PBE0-D3(BJ)/SMD//B3LYP-D4 gives the aqueous cleavage of the Sn-O bond of Sn(OH)2F-OSn(OH)3 (a cluster model of SnO2) by HCl (3 further explicit waters, etchant at 1 mol/L, its parts already together, a path on which the metal first binds the new group) (remark: this method missed its lab check; the change with temperature is unreliable; the metal has fewer neighbors than in many solids, so may react far more easily than its film; the metal may hold too few waters; ωB97M-V's barriers on metals are below measured ones; forms with a further bridge, which can be much lower, were left out) a log10 of the Eyring rate constant per bond (s⁻¹) at 80 °C and 1 M preassociated etchant of 5.9.
ωB97M-V/C-PCM//B3LYP-D4 predicts that the cleavage of the Si–N bond in the silicon nitride model cluster Si(NH2)2(OH)-NH2 by aqueous OH⁻ in the presence of N(CH3)4⁺ (explicit solvation by 3 extra waters, 1 molar etchant in preassociated form, associative channel) (remark: this method missed its lab check; the change with temperature is unreliable; ωB97M-V's Si-N barriers are far below those from measured etch rates) has a log10 of the Eyring rate constant per bond (s⁻¹) at 80 °C and 1 M preassociated etchant of 2.4.
r²SCAN-D4/SMD//B3LYP-D4 predicts that the aqueous cleavage of the Si-O bond of SiH(SiH3)2-OH (a cluster model of silicon) by F⁻ (3 further explicit waters, etchant at 1 mol/L, associative path) (remark: this method missed its lab check; rough, as its top isn't a saddle) has a log10(k_Eyring/s⁻¹) per bond at 25 °C with 1 mol/L etchant of -1.8.
ωB97M-V/SMD//B3LYP-D4 gives Si–Si bond cleavage by aqueous HF2⁻ at the (100)-like SiH2-Si edge site of the H-terminated Si10 cage cluster (microsolvated by 3 extra waters, 1 mol/L etchant, associative route) (remark: this method missed its lab check; rough, as its top isn't a saddle; B3LYP-D4 and ωB97M-V disagree, so the saddle may be misplaced) a log10(k_Eyring/s⁻¹) per bond at 25 °C with 1 mol/L etchant of -2.7 and a decimal logarithm of the second-order Eyring rate coefficient per bond in dm³ mol⁻¹ s⁻¹ at 25 °C and infinite dilution of -2.7.
PBE0-D3(BJ)/SMD//B3LYP-D4 predicts that the aqueous cleavage of the Ge-H bond of GeH2(GeH3)-H (a cluster model of germanium) by HF with H3O⁺ (adduct-free direct pathway, 1 M etchant as a preformed complex, 3 added explicit waters) (remark: this method missed its lab check; the change with temperature is unreliable; ωB97M-V's barriers for Ge and SiGe are far above those from measured etch rates) has a log10 of the Eyring rate constant per bond (s⁻¹) at 80 °C and 1 M preassociated etchant of -7.7.
ωB97M-V/C-PCM//B3LYP-D4 predicts that the Si–O bond-breaking reaction between H2O and the organosilicate low-k model compound Si(CH3)(OH)2-OH in the aqueous phase (in neat water with 3 additional explicit waters, associative route) (remark: this method missed its lab check; the change with temperature is unreliable) has a log10 of the Eyring rate constant per bond (s⁻¹) in pure water at 80 °C of -6.5 and a log10 of the Eyring rate constant per bond (s⁻¹) in pure water at 160 °C of -4.7.
PBE0-D3(BJ)/SMD//B3LYP-D4 gives H2O2-mediated oxidation of the silicon model compound Si(SiH3)3–H at the Si–H bond in aqueous solution (no supplementary explicit waters, 1 mol·L⁻¹ etchant, one-step oxidation pathway) (remark: this method missed its lab check; the change with temperature is unreliable; a closed shell was kept, though an open one is lower; B3LYP-D4 and ωB97M-V disagree, so the saddle may be misplaced) a log10(k_Eyring/s⁻¹) per bond at 80 °C with 1 mol/L etchant of -9.1.
ωB97M-V/C-PCM//B3LYP-D4 gives the aqueous cleavage of the Si-C bond of Si(OH)2F-CH2SiH3 (a cluster model of SiC or SiCO) by water (helped by ethylenediamine) (microsolvated by 3 extra waters, 1 mol/L etchant, associative route) (remark: this method missed its lab check; the change with temperature is unreliable) a log10(k_Eyring/s⁻¹) per bond at 80 °C with 1 mol/L etchant of -7.2.
LC-ωPBE-D3(BJ)/SMD//B3LYP-D4 gives the aqueous oxidation of the Ge-Ge bond of Ge(OGeH3)3-GeH3 (a cluster model of germanium under its native oxide) by H2O2 (3 further explicit waters, etchant at 1 mol/L, multistep oxidation) (remark: this method missed its lab check; the change with temperature is unreliable; ωB97M-V's barriers for Ge and SiGe are far above those from measured etch rates) a log10(k_Eyring/s⁻¹) per bond at 80 °C with 1 mol/L etchant of -10.0.
PBE0-D3(BJ)/SMD//B3LYP-D4 gives Si-Ge bond breaking by HF(aq) in SiGe modeled as a Si(OH)2F-GeH3 cluster (microsolvated by 3 extra waters, 1 mol/L etchant, associative route) (remark: this method missed its lab check; the change with temperature is unreliable; ωB97M-V's barriers for Ge and SiGe are far above those from measured etch rates) a log10(k_Eyring/s⁻¹) per bond at 80 °C with 1 mol/L etchant of 2.2.
ωB97M-V/C-PCM//B3LYP-D4 predicts that the aqueous cleavage of the Si-O bond of Si(OH)2-O in the ring Si(OH)2O(SiH2O)3 (a cluster model of SiO2) by HF with H3PO4 (3 further explicit waters, etchant at 1 mol/L, its parts already together, associative path) (remark: this method missed its lab check; the change with temperature is unreliable) has a log10 of the Eyring rate constant per bond (s⁻¹) at 80 °C and 1 M preassociated etchant of 1.3 and a log10 of the Eyring rate constant per bond (s⁻¹) at 160 °C and 1 M preassociated etchant of 1.3.
PBE0-D3(BJ)/SMD//B3LYP-D4 predicts that the aqueous cleavage of the Sc-O bond of ScF2(H2O)-OSc(OH)2(H2O) (a cluster model of Sc2O3) by water (3 further explicit waters, in pure water, hydrolysis) (remark: this method missed its lab check; the change with temperature is unreliable; the metal has fewer neighbors than in many solids, so may react far more easily than its film; the metal may hold too few waters; ωB97M-V's barriers on metals are below measured ones; forms with a further bridge, which can be much lower, were left out) has a log10 of the Eyring rate constant per bond (s⁻¹) in pure water at 80 °C of 6.7 and a log10 of the Eyring rate constant per bond (s⁻¹) in pure water at 160 °C of 7.6.
r²SCAN-D4/SMD//B3LYP-D4 predicts that the aqueous cleavage of the Si-Ge bond of Si(OH)2-Ge on an edge of a ten-atom cage cut from silicon and capped with H, as on a (100) face, with Si elsewhere (a cluster model of SiGe) by F⁻ (microsolvated by 3 extra waters, 1 mol/L etchant, associative route) (remark: this method missed its lab check; the change with temperature is unreliable; ωB97M-V's barriers for Ge and SiGe are far above those from measured etch rates) has a log10(k_Eyring/s⁻¹) per bond at 80 °C with 1 mol/L etchant of 6.8.
PBE0-D3(BJ)/SMD//B3LYP-D4 gives Ge–O bond cleavage in Ge(OH)F2-OSiH3 (a cluster model of SiGe oxide) by HF in aqueous solution (microsolvated by 3 extra waters, 1 mol/L etchant, associative route) (remark: this method missed its lab check; the change with temperature is unreliable; another path, with a much lower barrier, may be taken instead) a log10(k_Eyring/s⁻¹) per bond at 80 °C with 1 mol/L etchant of 7.5.
r²SCAN-D4/SMD//B3LYP-D4 predicts that the Si–N bond-breaking reaction between H2PO4⁻ and a cluster mimicking silicon nitride (Si(NH2)(OH)2-NHSiH3) under aqueous conditions (microsolvated by 3 extra waters, 1 mol/L etchant, associative route) (remark: this method missed its lab check; the change with temperature is unreliable; probably overstates the barrier, as another protonated group would leave first; ωB97M-V's Si-N barriers are far below those from measured etch rates) has a log10(k_Eyring/s⁻¹) per bond at 80 °C with 1 mol/L etchant of 8.0 and a log10(k_Eyring/s⁻¹) per bond at 160 °C with 1 mol/L etchant of 7.4.
r²SCAN-D4/SMD//B3LYP-D4 predicts that the aqueous oxidation of the Si-Si bond of SiF3-SiH2PH2 (a cluster model of phosphorus-doped silicon) by H2O2 (extra explicit H2O: 3, etchant: 1 mol/L, reaction type: multistep oxidation) (remark: this method missed its lab check; the change with temperature is unreliable) has a log10(k_Eyring/s⁻¹) per bond at 80 °C with 1 mol/L etchant of 6.6.
LC-ωPBE-D3(BJ)/SMD//B3LYP-D4 gives the aqueous SiF3-OSi(OH)3 + OH⁻ reaction (Si–O cleavage, SiO2 cluster model) (microsolvated by 6 extra waters, 1 mol/L etchant, associative route) (remark: this method missed its lab check; the change with temperature is unreliable) a log10(k_Eyring/s⁻¹) per bond at 80 °C with 1 mol/L etchant of 4.9.
ωB97M-V/C-PCM//B3LYP-D4 gives Si–O scission (cluster: Si(CH3)2(OH)-OSi(OH)3, model for: low-k SiCOH, etchant: aq. H3PO4 with H3O⁺) (explicit solvation by 3 extra waters, 1 molar etchant in preassociated form, associative channel) (remark: this method missed its lab check; the change with temperature is unreliable) a log10 of the Eyring rate constant per bond (s⁻¹) at 80 °C and 1 M preassociated etchant of -4.1 and a log10 of the Eyring rate constant per bond (s⁻¹) at 160 °C and 1 M preassociated etchant of -2.9.
LC-ωPBE-D3(BJ)/SMD//B3LYP-D4 predicts that H3O⁺-assisted hydrolysis of Sn(OH)–OSnOH (a cluster mimicking SnO) at the Sn–O bond in water (3 extra explicit H2O, [etchant] = 1 M, hydrolysis pathway) (remark: this method missed its lab check; the change with temperature is unreliable; rough, as its top isn't a saddle; the metal has fewer neighbors than in many solids, so may react far more easily than its film; the metal may hold too few waters; ωB97M-V's barriers on metals are below measured ones; forms with a further bridge, which can be much lower, were left out) has a log10(k_Eyring/s⁻¹) per bond at 80 °C with 1 mol/L etchant of 7.4 and a log10(k_Eyring/s⁻¹) per bond at 160 °C with 1 mol/L etchant of 8.4.
PBE0-D3(BJ)/SMD//B3LYP-D4 gives the aqueous cleavage of the Si-C bond of SiF3-CH=CH2 (a cluster model of a low-k film, as made or after a plasma) by acid hydrolysis with H3O⁺ (microsolvated by 3 extra waters, 1 mol/L etchant, associative route) (remark: this method missed its lab check; the change with temperature is unreliable; probably too high, as the hydronium must stay beside the bond) a log10(k_Eyring/s⁻¹) per bond at 80 °C with 1 mol/L etchant of -9.7 and a log10(k_Eyring/s⁻¹) per bond at 160 °C with 1 mol/L etchant of -7.5.
r²SCAN-D4/SMD//B3LYP-D4 gives aqueous H2O2 oxidation, with HCl participating, of the Ge–Si bond in a cluster mimicking SiGe (GeH(OH)2-SiH3) (3 additional explicit water molecules, 1 M preassociated etchant, stepwise oxidation) (remark: this method missed its lab check; the change with temperature is unreliable; ωB97M-V's barriers for Ge and SiGe are far above those from measured etch rates) a log10 of the Eyring rate constant per bond (s⁻¹) at 80 °C and 1 M preassociated etchant of 2.1.
LC-ωPBE-D3(BJ)/SMD//B3LYP-D4 gives the aqueous cleavage of the Si-N bond of the silicon-rich nitride cluster model Si(SiH3)2(NH2)-NHSiH3 by OH⁻ (microsolvated by 3 extra waters, 1 mol/L etchant, associative route) (remark: this method missed its lab check; the change with temperature is unreliable; ωB97M-V's Si-N barriers are far below those from measured etch rates) a log10(k_Eyring/s⁻¹) per bond at 80 °C with 1 mol/L etchant of 1.4.
LC-ωPBE-D3(BJ)/SMD//B3LYP-D4 predicts that Si-O bond cleavage in Si(OH)3-OH by HF2⁻ in aqueous solution (microsolvated by 2 extra waters, 1 mol/L etchant, associative route) (remark: this method missed its lab check; the change with temperature is unreliable) has a log10(k_Eyring/s⁻¹) per bond at 80 °C with 1 mol/L etchant of 4.2.
PBE0-D3(BJ)/SMD//B3LYP-D4 predicts that the aqueous cleavage of the Ge-Si bond of Ge(OH)3-SiH3 (a cluster model of SiGe) by HF with H3O⁺ (3 further explicit waters, etchant at 1 mol/L, its parts already together, associative path) (remark: this method missed its lab check; the change with temperature is unreliable; ωB97M-V's barriers for Ge and SiGe are far above those from measured etch rates) has a log10 of the Eyring rate constant per bond (s⁻¹) at 80 °C and 1 M preassociated etchant of -16.5.
DLPNO-CCSD(T)/CBS//B3LYP-D4 plus ωB97M-V/SMD solvation predicts that the aqueous cleavage of the Si-H bond of Si(SiH3)(OH)2-H (a cluster model of silicon) by F⁻ with NH4⁺ (3 further explicit waters, etchant at 1 mol/L, its parts already together, associative path) (remark: this method missed its lab check; the change with temperature is unreliable) has a log10 of the Eyring rate constant per bond (s⁻¹) at 80 °C and 1 M preassociated etchant of 1.0.
ωB97M-V/C-PCM//B3LYP-D4 predicts that the aqueous cleavage of the Si-O bond of SiF3-OSi(NH2)3 (a cluster model of silicon oxynitride) by water (helped by H3PO4) (3 further explicit waters, etchant at 1 mol/L, associative path) (remark: this method missed its lab check; the change with temperature is unreliable; another of the molecules may react from a side branch more easily) has a log10(k_Eyring/s⁻¹) per bond at 80 °C with 1 mol/L etchant of 6.2.
r²SCAN-D4/SMD//B3LYP-D4 predicts that H2O2-mediated oxidation of the silicon model compound SiH(SiH3)2–H at the Si–H bond in aqueous solution (extra explicit H2O: 4, etchant: 1 mol/L, reaction type: multistep oxidation) (remark: this method missed its lab check; the change with temperature is unreliable) has a log10(k_Eyring/s⁻¹) per bond at 80 °C with 1 mol/L etchant of -3.5.
ωB97M-V/C-PCM//B3LYP-D4 gives the aqueous Ti(OH)3-OTi(OH)3 + OH⁻ reaction (Ti–O cleavage, TiO2 cluster model) (cluster-continuum, 1 added explicit waters, etchant at 1 M, hydrolysis path) (remark: this method missed its lab check; the change with temperature is unreliable; the metal has fewer neighbors than in many solids, so may react far more easily than its film; the metal may hold too few waters; with so few waters the barrier may be far off; ωB97M-V's barriers on metals are below measured ones; forms with a further bridge, which can be much lower, were left out) a log10(k_Eyring/s⁻¹) per bond at 80 °C with 1 mol/L etchant of 9.1.
PBE0-D3(BJ)/SMD//B3LYP-D4 gives H3PO4-mediated Si–N bond cleavage in the SiF3-NHSi(NH2)3 cluster model of SiN_x in water (microsolvated by 3 extra waters, 1 mol/L etchant, associative route) (remark: this method missed its lab check; the change with temperature is unreliable; ωB97M-V's Si-N barriers are far below those from measured etch rates) a log10(k_Eyring/s⁻¹) per bond at 80 °C with 1 mol/L etchant of 7.7 and a log10(k_Eyring/s⁻¹) per bond at 160 °C with 1 mol/L etchant of 8.6.
ωB97M-V/C-PCM//B3LYP-D4 predicts that the reaction in which H3PO4 cleaves the Ge–N bond of GeF3-NHGe(OH)3, a model fragment of an oxidised germanium nitride surface, in an aqueous medium (microsolvated by 3 extra waters, 1 mol/L etchant, associative route) (remark: this method missed its lab check; the change with temperature is unreliable) has a log10(k_Eyring/s⁻¹) per bond at 80 °C with 1 mol/L etchant of 3.3 and a log10(k_Eyring/s⁻¹) per bond at 160 °C with 1 mol/L etchant of 5.0.
LC-ωPBE-D3(BJ)/SMD//B3LYP-D4 predicts that oxidation by aqueous ClO⁻ of the Si–H bond in silicon modeled as a Si(SiH3)F2–H cluster (extra explicit H2O: 3, etchant: 1 mol/L, reaction type: multistep oxidation) (remark: this method missed its lab check; the change with temperature is unreliable; only the oxidant's O transfer was searched, and its Cl transfer may be much faster) has a log10(k_Eyring/s⁻¹) per bond at 80 °C with 1 mol/L etchant of 1.9.
ωB97M-V/C-PCM//B3LYP-D4 gives the aqueous cleavage of the Si-C bond of Si(OH)3-CH2F (a cluster model of a low-k film, as made or after a plasma) by F⁻ (3 further explicit waters, etchant at 1 mol/L, associative path) (remark: this method missed its lab check; the change with temperature is unreliable) a log10(k_Eyring/s⁻¹) per bond at 80 °C with 1 mol/L etchant of -6.4.